DFT results

crystal; space group; theory; ΔE_mix vs. P3m1 Al2NP and P3m1 Al2NAs [meV atom⁻¹]
Al6N3AsP2; P31m; LDA; 1.108